Computed values

## Ca₃PN (Pnma)
r²SCAN+rVV10 results
heat of formation: -1.28 eV atom⁻¹

## InHSeS (Cmc2₁)
r²SCAN+rVV10 results
heat of formation: -0.50 eV atom⁻¹

## Li₃AlGe (R3m)
r²SCAN results
heat of formation: -0.25 eV atom⁻¹

## TlF (P4/nmm)
r²SCAN+rVV10 results
heat of formation: -1.89 eV atom⁻¹
experimental value: TlF (Pbcm): formation enthalpy -325 kJ/mol, or -1.68 eV/atom (298 K)

## TcSiP (C2/m)
r²SCAN results
heat of formation: -0.56 eV atom⁻¹

## LiSrGaH₆ (F4̄3m)
r²SCAN+rVV10 results
heat of formation: -0.28 eV atom⁻¹

## Pt₂AuH (P3m1)
r²SCAN results
heat of formation: 0.07 eV atom⁻¹

## BaY2S4 (Pnma)
r²SCAN results
heat of formation: -2.49 eV atom⁻¹

## KAuPo (Pmma)
r²SCAN+rVV10 results
heat of formation: -0.58 eV atom⁻¹

## Na₂CuSbBr₆ (R3)
r²SCAN+rVV10 results
heat of formation: -1.02 eV atom⁻¹

## K2Be(CN2)2 (I-42d)
r²SCAN results
heat of formation: -0.60 eV atom⁻¹

## TiMoRu₂As₂ (P4̄m2)
r²SCAN results
heat of formation: -0.51 eV atom⁻¹